Q: What does transition-state theory with Eckart tunneling on PBE0-D3(BJ)//ωB97X-D3(BJ) give for the gas-phase reaction Hf(CH3O)3Cp + HOSiH2OSiH2OH → Hf(OSiH2OSiH2OH)(CH3O)3 + CpH (path: direct proton transfer from the second OH; second reactant: a molecular model of a pair of neighbouring silanols; surface modeled: silica) (remark: not checked against measurements)?
A: The log10 of the rate constant in cm³ molecule⁻¹ s⁻¹ (100 °C, high-pressure limit) is -17.4, the log10 of the rate constant in cm³ molecule⁻¹ s⁻¹ (200 °C, high-pressure limit) is -17.5, the log10 of the rate constant in cm³ molecule⁻¹ s⁻¹ (300 °C, high-pressure limit) is -17.5 and the log10 of the rate constant in cm³ molecule⁻¹ s⁻¹ (400 °C, high-pressure limit) is -17.5.

Q: What does HSE06 ΔSCF on r²SCAN geometries give for V_O in β-gallium(III) oxide (charge 0, on the O site with 3 Ga at 1.84 to 1.94 Å, atom: Ga with 3 O at 1.88 to 1.93 Å and 1 Ga at 2.51 Å, 1.6 Å from the defect) (remark: such values missed their lab check, which had only other elements)?
A: The core-level Ga 2p binding-energy shift (relative to the same site in the perfect crystal) is -0.42 eV and the core-level Ga 2p binding-energy shift (relative to the mean over Ga's sites in the perfect crystal) is -0.38 eV.

Task: estimate the harmonic transition-state theory on optB88-vdW//rev-vdW-DF2 result for the SiHF* → SiH* + F* step on ruthenium/silicon-terminated CsCl-type RuSi(110) (remark: the same calculation in rev-vdW-DF2 missed its lab check on barriers; the saddle has no imaginary mode on a rigid slab).
Answer: log10 of the forward rate constant in s⁻¹ (200 °C) 5.5, log10 of the forward rate constant in s⁻¹ (300 °C) 6.7, log10 of the forward rate constant in s⁻¹ (400 °C) 7.6 and log10 of the backward rate constant in s⁻¹ (300 °C, per site at unit coverages) 12.5

Task: estimate the PBEsol + Boltzmann transport with a constant relaxation time result for YCuSb2 (space group P4/nmm) (r²SCAN geometry) (remark: the same calculation in r2SCAN missed its lab check on Hall coefficients for a constant mean free path; the mean Hall coefficient's sign depends on the scattering that is assumed; so anisotropic that a polycrystal's value can lie far from the mean).
Answer: ordinary weak-field Hall coefficient at 295 K (negative if electron-like) (field along a) -4.58 ×10⁻¹⁰ m³/C, ordinary weak-field Hall coefficient at 295 K (negative if electron-like) (field along c) 0.868 ×10⁻¹⁰ m³/C and ordinary weak-field Hall coefficient at 295 K (negative if electron-like) (averaged over directions) -2.77 ×10⁻¹⁰ m³/C

Task: estimate the r²SCAN+rVV10 result for a loss peak (mostly the Si-H stretch of SiH bonded to three C) in the infrared difference spectrum (after less before, reacting groups only, field normal to the surface, 20 cm-1 line width) of the step Si-H* + MoO2Cl2 → Si-MoO2Cl* + HCl on 4H-SiC(0001), with one H on each top Si atom (1.0 nm² cell) (remark: not checked against measurements; the product may have lower forms).
Answer: infrared intensity lost (per cell, as that of one line of the same height) 80 km/mol

Q: What does HSE06 hybrid DFT give for an O vacancy with added N near the interface of amorphous Al2O3 on amorphous InGaZn4O7 (5.2 Å into the amorphous Al2O3 from interface 1) (remark: one site in one model; a metastable level; this method missed its lab check)?
A: The transition level above valence band of amorphous InGaZn4O7 (+1/0) is 2.12 eV and the transition level above valence band of amorphous InGaZn4O7 (0/-1) is 2.04 eV.

Task: estimate the HSE06 hybrid DFT result for interstitial O in amorphous In-Ga-Zn oxide (In:Ga:Zn = 10:1:1) (remark: a learned potential made the glass; not checked against measurements, and a related check on crystals missed).
Answer: standard deviation over sites of the transition level (0/-2) 0.17 eV and standard deviation over sites of the transition level above valence band (0/-2) 0.16 eV

Task: estimate the r2SCAN meta-GGA result for the (Al_In–N_O) defect complex in bixbyite indium(III) oxide (space group Ia-3) (charge state +1, at the In site coordinated by 6 O at 2.13–2.23 Å) (remark: such values missed their lab check).
Answer: initial-state O 1s binding-energy shift from the perfect crystal (one atom 1.5 Å from the defect's centre) 1.61 eV, initial-state O 1s binding-energy shift from the perfect crystal (one atom 2.2 Å from the defect's centre) 0.50 eV, initial-state O 1s binding-energy shift from the perfect crystal (mean over 2 atoms 2.4 Å from the defect's centre) 0.15 eV, initial-state O 1s binding-energy shift from the perfect crystal (one atom 2.8 Å from the defect's centre) 0.56 eV, initial-state O 1s binding-energy shift from the perfect crystal (one atom 3.6 Å from the defect's centre) 0.52 eV and initial-state O 1s binding-energy shift from the perfect crystal (mean over 2 atoms 3.8 Å from the defect's centre) 0.21 eV

Q: What does rev-vdW-DF2 on r²SCAN+rVV10 geometries give for one Kr atom in hydrogenated amorphous carbon (a-C:H) with 36% H (modelled as C96H54) (at one cell's bottleneck, centred 1.49 Å from the nearest atom of the undisturbed glass, closest contact Kr to H 1.94 Å) (remark: not checked against measurements; the glass is a bond-switching model)?
A: The barrier to permeation (highest point of the easiest path through the glass, relative to the free gas) is 4.26 eV and the barrier to diffusion (highest point of the easiest path through the glass, relative to the lowest site) is 4.58 eV.

Task: estimate the harmonic transition-state theory on RPBE//rev-vdW-DF2 result for the reaction Ru(Me-amd)2* + H* → Ru(Me-amd)* + HMe-amd* on Ru(0001) (HMe-amd: N,N'-dimethylacetamidine, Me-amd: N,N'-dimethylacetamidinate) (remark: the path may rise further; a much lower path may exist; only an estimate, as no saddle converged).
Answer: log10 of the forward rate constant in s⁻¹ (200 °C, per site at unit coverages) 3.7, log10 of the forward rate constant in s⁻¹ (300 °C, per site at unit coverages) 5.6, log10 of the forward rate constant in s⁻¹ (400 °C, per site at unit coverages) 7.0 and log10 of the backward rate constant in s⁻¹ (300 °C, per site at unit coverages) 5.2

Q: What does transition-state theory on r²SCAN+rVV10 give for the reaction Si-CH3 + NH3 → Si-NH2 + CH4 of one molecule with one Si-CH3 bond in methyl-terminated OSG (SiCOH) with Me/Si ≈ 0.67 (Si27C18O45H54 cell) (single typical site: bond length 1.83 Å, Si under attack with 3 O and 1 C neighbors, departing C with 3 H and 1 Si neighbors and angles to the bond of 108°, 111° and 113°) (remark: not checked against measurements; the glass is a bond-switching model; may be several orders of magnitude too high; no tunnelling or back reaction)?
A: The log10 of the rate constant in s⁻¹ (once the molecule is beside the bond, 25 °C) is -28.9 and the log10 of the rate per bond in s⁻¹ (in equilibrium with the gas at 1 bar, 25 °C) is -31.9.

Task: estimate the r2SCAN meta-GGA result for K3Au5In (space group Imma) (r2SCAN structure, axes a < c < b).
Answer: ballistic conductance per area (across the (001) plane) 0.174 ×10¹⁵ S/m², ballistic conductance per area (across the (100) plane) 0.238 ×10¹⁵ S/m², ballistic conductance per area (across the (010) plane) 0.172 ×10¹⁵ S/m², ballistic conductance per area (across the (110) plane) 0.238 ×10¹⁵ S/m², ballistic conductance per area (across the (101) plane) 0.218 ×10¹⁵ S/m² and ballistic conductance per area (across the (011) plane) 0.173 ×10¹⁵ S/m²

Task: estimate the RPBE ΔSCF on r²SCAN+rVV10 geometries result for a surface Ru atom (bonded to 6 Al and 4 Ru, and to Cl of the adsorbate; 0.1 Å above the adsorbate-free surface's top heavy atom) beside intact adsorbed SiMe3Cl on bare RuAl(110) (coverage 1.00 per nm²) (remark: its lab check passed, but had no case like this; its calibration, in a metal, may not carry over; at best metastable, as a reacted form is lower).
Answer: core-level Ru 3d5/2 binding energy (from the Fermi level, calibrated to one measured line) 278.74 eV

Q: What does ωB97M(2) with measured sublimation enthalpies give for the reaction IrCl(CO)3(g) + 3/2 HCHO(g) → Ir(s) + 9/2 CO(g) + H2(g) + HCl(g) (remark: the same calculation in ωB97M-V missed its lab check)?
A: The reaction enthalpy at 298 K is 1.80 eV.

Q: What does transition-state theory with Eckart tunneling on PW6B95-D3(BJ)//ωB97X-D3(BJ) give for the formation of RuH(OH)(CO)3 from Ru(CO)3 and H2O by gas-phase oxidative addition (remark: the same calculation in ωB97M-V missed its lab check on rates; overstated, as the saddle lies below the reactants; may be far slower at low pressure)?
A: The log10 of the rate constant in cm³ molecule⁻¹ s⁻¹ (100 °C, high-pressure limit) is -13.9, the log10 of the rate constant in cm³ molecule⁻¹ s⁻¹ (200 °C, high-pressure limit) is -13.8, the log10 of the rate constant in cm³ molecule⁻¹ s⁻¹ (300 °C, high-pressure limit) is -13.7 and the log10 of the rate constant in cm³ molecule⁻¹ s⁻¹ (400 °C, high-pressure limit) is -13.6.

Q: What does r²SCAN + T-matrix and Boltzmann transport give for Ti_Zn in zinc oxide (net charge +2 per defect, number density 1 x 10^20/cm^3, scattering by free charge carriers excluded) (remark: this method missed its lab check on dopants that give free carriers; the defect's scattering is probably a little low)?
A: The lattice thermal conductivity at 300 K (perpendicular to c) is 36.1 W/(m K) and the lattice thermal conductivity at 300 K (along c) is 38.3 W/(m K).

Q: What does DFT (PBEsol) give for wurtzite-type AlN with lanthanum substituted on 8.33% of the cation sites (stress-free, Al44La4N48 SQS supercell, one configuration)?
A: The static permittivity perpendicular to c (at fixed strain) is 10.04 and the static permittivity along c (at fixed strain) is 12.11.

Task: estimate the B2GP-PLYP-D3(BJ)//ωB97X-D3(BJ) result for the gas-phase ion-pair formation e⁻ + InBr3(C2H4) → InBr2(C2H4)⁺ + Br⁻ + e⁻ (remark: not checked against measurements).
Answer: thermochemical threshold energy at 0 K 7.11 eV

Task: estimate the rev-vdW-DF2 with HSE06 band edges result for As_Be in wurtzite beryllium oxide (space group P63mc) (Δμ_i = 0 for all elements, relative to the elemental phases) (remark: not checked against measurements).
Answer: formation energy with Fermi level in mid gap 9.66 eV and most stable charge with Fermi level in mid gap 1 e

Task: estimate the r²SCAN with HSE06 band edges result for P on Ge's site in rutile GeO2 (space group P42/mnm) (remark: a further charge may be stable; this method missed its lab check).
Answer: highest stable charge 1 e and lowest stable charge 0.00 e

Task: estimate the harmonic transition-state theory on rev-vdW-DF2 result for the reaction SiN(CH3)2* → N(CH3)2* + Si* on Si-terminated hexagonal MoSi2(10-11) (remark: this method missed its lab check on barriers).
Answer: log10 of the forward rate constant in s⁻¹ (200 °C) 3.7, log10 of the forward rate constant in s⁻¹ (300 °C) 5.2, log10 of the forward rate constant in s⁻¹ (400 °C) 6.2 and log10 of the backward rate constant in s⁻¹ (300 °C, per site at unit coverages) 6.2

Task: estimate the r²SCAN + transition-state theory with r²SCAN vibrations result for interstitial Si in Pd2Si (space group P-62m) (remark: this method missed its lab check on diffusion in compounds; the barrier is too low for transition-state theory; the vibrations may not be converged with the k-points; the crystal distorts easily, so it may depend on the cell; may be far off, as the crystal is nearly unstable).
Answer: log10 of the defect's own diffusion coefficient in cm²/s at 300 °C (along c) -3.6

Task: estimate the RPBE//rev-vdW-DF2 result for the reaction Mo(N(CH3)2)4* + H* → Mo(N(CH3)2)3* + HN(CH3)2* on Mo(110) (remark: this method puts whole depositions too far uphill).
Answer: reaction energy (each species adsorbed separately) -1.62 eV

Task: estimate the HSE06 hybrid DFT result for P_Si in quartz (silica) (space group P3221) (spin state with total moment 1 μB for defect charge 0 and 0 μB for defect charge -1, metastable form of the defect at charge -1) (remark: one charge is never the lowest (negative U); such values missed their lab check).
Answer: emission width at 0 K (hole capture at charge -1) 0.76 eV